First-principles data

| Formula | Space group | Case | Functional | Remark | Result |
|---|---|---|---|---|---|
| Al₃GaO₆ | Cm | - | PET-MAD-S 1.6 (machine-learned potential) | - | average volume per atom 9.7 Å³ per atom |
| germanium oxide (GeO₂) | C222₁ | - | r²SCAN | - | electron effective mass m* 0.47 m_e |
| GeSb₂S₄ | - | sheet, +1% biaxial strain in its plane | SCAN | doubtful | VBM depth below vacuum 6.29 eV |
| GeSiN₂O | P2₁ | - | GLLB-SC | - | electron effective mass m* 0.44 m_e |